HSE06 on r2SCAN geometries predicts that an O atom (bonded to 1 In, 1 Ga and 1 Zn at 1.86 to 2.10 Å) in amorphous InGaZnO4 (defect-free, quenched sample 1) (remark: such values missed their lab check; a learned potential made the glass) has an oxygen-17 quadrupolar coupling C_Q of 4.51 MHz.
HSE06 on r2SCAN geometries gives an O atom (bonded to 1 In and 2 Ga at 1.84 to 2.15 Å) in amorphous indium gallium zinc oxide with an atomic ratio of In:Ga:Zn = 2:1:1 (undefected host, quenched structure no. 6) (remark: such values missed their lab check; a learned potential made the glass) an oxygen-17 quadrupolar coupling C_Q of 5.24 MHz.
HSE06 on r2SCAN geometries predicts that an O atom (bonded to 3 In; 3.83 Å from the defect) at an O vacancy holding two H (charge 0; as two H on metals; the missing O was bonded to 3 In; nearest metals In at 1.7 Å, In at 2.3 Å, In at 2.3 Å, In at 3.1 Å and In at 3.6 Å) in amorphous indium gallium zinc oxide with an atomic ratio of In:Ga:Zn = 10:1:1 (remark: such values missed their lab check; a learned potential made the glass) has an oxygen-17 quadrupolar coupling C_Q of 4.68 MHz.
r²SCAN gives an O atom (bonded to 2 In and 2 Ga at 1.89 to 2.28 Å) in amorphous indium gallium zinc oxide with an atomic ratio of In:Ga:Zn = 3:1:1 (undefected host, quenched structure no. 4) (remark: such values missed their lab check; a learned potential made the glass) an oxygen-17 quadrupolar coupling C_Q of 1.67 MHz and an EFG tensor asymmetry of 0.76.
HSE06 on r2SCAN geometries gives an O atom (bonded to 2 In and 2 Zn; 2.11 Å from the defect) at an O vacancy holding two H (charge +2; as one H on metal and a hydroxyl; the missing O was bonded to 1 In and 3 Zn; nearest metals Zn at 2.0 Å, Zn at 2.3 Å, Zn at 2.4 Å, In at 2.4 Å and Zn at 3.2 Å) in amorphous In-Zn-O with In:Zn = 1:3 (remark: such values missed their lab check; a learned potential made the glass) an oxygen-17 quadrupolar coupling C_Q of -1.24 MHz.
LAK on r2SCAN geometries predicts that an O atom (bonded to 2 In, 1 Ga and 1 Zn; 3.85 Å from the defect) at interstitial H (charge -1; as a hydroxyl; nearest metals Zn at 2.1 Å, In at 2.4 Å, Zn at 2.5 Å, Zn at 2.6 Å and Zn at 2.9 Å) in amorphous In-Ga-Zn oxide (In:Ga:Zn = 5:1:6) (remark: such values missed their lab check; a learned potential made the glass; the structure isn't a minimum in HSE06; it may ionize in a larger cell; metals trap two of the electrons, and in HSE06 such forms are almost never as stable as charge +1; includes a lasting rearrangement of the glass) has an oxygen-17 quadrupolar coupling C_Q of -2.60 MHz.
LAK on r2SCAN geometries gives an O atom (bonded to 3 In at 2.05 to 2.13 Å) in amorphous In-Ga-O with In:Ga = 3:1 (undefected host, quenched structure no. 3) (remark: such values missed their lab check; a learned potential made the glass) an oxygen-17 quadrupolar coupling C_Q of 5.09 MHz.
LAK on r2SCAN geometries gives an O atom (bonded to 1 In, 1 Ga and 2 Zn; to 1 Ga and 2 Zn without the defect; 3.04 Å from the defect) at an O vacancy (charge 0; the missing O was bonded to 1 In and 2 Zn; nearest metals Zn at 1.6 Å, Zn at 1.7 Å, In at 1.9 Å, Zn at 3.0 Å and Zn at 3.0 Å) in amorphous In-Ga-Zn oxide (In:Ga:Zn = 1:3:6) (remark: such values missed their lab check; a learned potential made the glass) an oxygen-17 quadrupolar coupling C_Q of -2.26 MHz.
HSE06 on r2SCAN geometries predicts that an O atom (bonded to 4 In; 2.88 Å from the defect) at an O vacancy holding one H (charge +1; as H on metal; the missing O was bonded to 4 In; nearest metals In at 2.0 Å, In at 2.2 Å, In at 2.8 Å, In at 3.0 Å and In at 3.6 Å) in amorphous In-Zn oxide (In:Zn = 5:1) (remark: such values missed their lab check; a learned potential made the glass) has an oxygen-17 quadrupolar coupling C_Q of -2.00 MHz.
LAK on r2SCAN geometries gives an O atom (bonded to 1 In, 1 Ga and 1 Zn; 2.65 Å from the defect) at an O vacancy (charge +2; the missing O was bonded to 2 In and 2 Zn; nearest metals Zn at 2.0 Å, In at 2.4 Å, In at 2.4 Å, Zn at 3.0 Å and Ga at 3.4 Å) in amorphous indium gallium zinc oxide with an atomic ratio of In:Ga:Zn = 1:1:2 (remark: such values missed their lab check; a learned potential made the glass; includes a lasting rearrangement of the glass) an oxygen-17 quadrupolar coupling C_Q of 4.56 MHz.
HSE06 on r2SCAN geometries gives an O atom (bonded to 2 Ga and 1 Zn; to 3 Ga and 1 Zn without the defect; 2.58 Å from the defect) at an O vacancy holding one H (charge +1; as H on metal; the missing O was bonded to 2 Ga and 2 Zn; nearest metals Ga at 1.9 Å, Zn at 2.0 Å, Zn at 2.3 Å, Ga at 2.4 Å and Ga at 3.2 Å) in amorphous Ga-Zn oxide (Ga:Zn = 5:1) (remark: such values missed their lab check; a learned potential made the glass) an oxygen-17 quadrupolar coupling C_Q of 5.18 MHz.
r²SCAN predicts that an O atom (bonded to 3 In and 1 Ga; 3.89 Å from the defect) at interstitial H (charge +1; as a hydroxyl; nearest metals In at 2.6 Å, In at 2.7 Å, In at 2.7 Å, In at 3.0 Å and Ga at 3.0 Å) in amorphous In-Ga-O with In:Ga = 1:1 (remark: such values missed their lab check; a learned potential made the glass; includes a lasting rearrangement of the glass) has an oxygen-17 quadrupolar coupling C_Q of 2.43 MHz and an EFG tensor asymmetry of 0.84.